Calculated properties

With BLYP, we obtain for α-MoB2 [P6/mmm] a N(E) within ~0.2 eV of EF of 0.549 states/eV per atom and an average electron speed at the Fermi level of 5.863 10⁵ m/s.
Calculations on A15 Cr3Ir (ε_[110] = -0.8%, uniaxial) with r2SCAN meta-GGA yield a N(E) within ~0.2 eV of EF of 1.427 states/eV per atom, a total energy per atom referenced to zero strain of 0.677 meV atom⁻¹ and a σ_uniaxial (tensile > 0) of -2.312 GPa.
With optB88-vdW, we obtain for 1T-platinum diselenide (remark: doubtful) a N(E) within ~0.2 eV of EF of 0.188 states/eV per atom and an average electron speed at the Fermi level of 3.456 10⁵ m/s.
Calculations on Ta2NbMoC4 [#12] (biaxial ε∥ = -0.75%, (100) plane) with DFT (PBEsol) yield a N(E) within ~0.2 eV of EF of 0.323 states/eV per atom, a total energy per atom referenced to zero strain of 2.607 meV atom⁻¹ and an average in-plane stress (tensile positive) of -4.631 GPa.
Calculations on AuCuSn2 [#187] with DFT (PBE) yield a N(E) within ~0.2 eV of EF of 0.359 states/eV per atom.
Calculations on ditungsten boride (W2B) [#140] (biaxial ε∥ = -3%, (001) plane) with SCAN yield a N(E) within ~0.2 eV of EF of 0.496 states/eV per atom.
Calculations on TiTa [#65] (in the HfTa lattice) with RPBE yield a N(E) within ~0.2 eV of EF of 1.972 states/eV per atom and an average electron speed at the Fermi level of 3.193 10⁵ m/s.
Calculations on Ge3Si2C3 [Pm] (+2.4% biaxial strain in the (100) plane, other dimensions held) with DFT (PBEsol) yield a N(E) within ~0.2 eV of EF of 0.050 states/eV per atom and an average in-plane stress (tensile positive) of 6.949 GPa.